B1WC predicts that ScAl₄As₅ (I4̄, No. 82) has a calculated energy band gap of 2.45 eV.

PBEsol+D3 predicts that Mg₃ZnO₄ (P4/mmm, No. 123) has a calculated energy band gap of 2.67 eV.

HSE12 gives Hf₃VAl₂C₂ (P3m1, No. 156) a calculated energy band gap of 0.00 eV.

PBEsol+SOC gives Pt₄Pd₆LiAu (I4/mmm, No. 139) a calculated energy band gap of 0.00 eV.

hybrid DFT (HSE06) predicts that Cd₂SO (Pmc2₁, No. 26) has a calculated energy band gap of 1.39 eV.

hybrid DFT (HSE06) gives In₄GaAsSb₄ (Imm2, No. 44) a calculated energy band gap of 0.18 eV.

hybrid DFT (HSE06) gives Al3PAs2 (P63mc) (-3% uniaxial strain along [1-100], other dimensions held) a calculated energy band gap of 2.03 eV.

DFT (r2SCAN) gives MgZrPdZn (F4̄3m, No. 216) a calculated energy band gap of 0.00 eV.

hybrid DFT (HSE06) predicts that LiMgLaPd₂ (I4̄m2, No. 119) (uniaxial [100] strain of +0.8%) has a calculated energy band gap of 0.00 eV.

DFT-LDA predicts that Cd₂Hg₂ZnSe₅ (Cm, No. 8) (+1.5% biaxial strain parallel to (001)) has a calculated energy band gap of 0.00 eV.

DFT (r2SCAN) gives Ge2Sn4SiC (Amm2) (-0.8% uniaxial strain along [100]) a calculated energy band gap of 0.00 eV.

r²SCAN-L predicts that SrAg₆F₈ (R3̄, No. 148) (uniaxial [11̄00] strain of +3%) has a calculated energy band gap of 0.92 eV.

SCAN gives Nb₂MoZn (P4/mmm, No. 123) a calculated energy band gap of 0.00 eV.

revPBE0 gives KBa2SbO5 (Immm) a calculated energy band gap of 5.04 eV.

DFT (r2SCAN) gives BaAgSbSe₃ (P2₁/m, No. 11) a calculated energy band gap of 0.85 eV.

hybrid DFT (HSE06) gives LiBeP (R3̄m, No. 166) a calculated energy band gap of 1.74 eV.

HSEsol+SOC gives InSnSb (P63mc) (-2.4% uniaxial strain along [0001]) a calculated energy band gap of 0.00 eV.

hybrid DFT (HSE06) gives InGa₄BAs₆ (P3m1, No. 156) a calculated energy band gap of 0.18 eV.

DFT (r2SCAN) gives BaLaIn₂ (P4/mmm, No. 123) a calculated energy band gap of 0.00 eV.

hybrid DFT (HSE06) predicts that Hg₄SSe₂Te (Cmmm, No. 65) has a calculated energy band gap of 0.00 eV.

DD-RSH-CAM gives rhombohedral perovskite lanthanum gallium oxide (uniaxial [0001] strain of -3%) a calculated energy band gap of 6.58 eV. Experiment gives unstrained LaGaO3 (orthorhombic perovskite, Pnma) a band gap of 4.4 eV.

r²SCAN+D3(BJ) gives CsRbAuBr (F4̄3m, No. 216) a calculated energy band gap of 3.47 eV.

DD-RSH-CAM gives CaCu₂Se₂ (C2/m, No. 12) a calculated energy band gap of 2.34 eV.

AM05 gives TiHfCN (Pmm2, No. 25) a calculated energy band gap of 0.00 eV.